First-principles data

In3Ru in P4_2/mnm, No. 136
functional: HSE06
computed minimum direct band gap: 1.08 eV

Sn5Pr3 in Cmcm, No. 63
functional: isotropic Eliashberg theory in r²SCAN
Tc obtained from the isotropic Eliashberg equations with the r²SCAN functional: 5.4 K